| crystal | system | theory | remark | depth of the thermodynamic transition level ε(+2/0) below the CBM, using the most stable site for each charge [eV] |
|---|---|---|---|---|
| V_O in a-InGaZnO$_{4}$ (cooling rate 270 K/ps) | S7 (168-atom structural model) | r2SCAN | a learned potential made the glass; not checked against measurements; the RPA puts such levels lower in energy; corrected for the glass's own relaxation | -0.46 |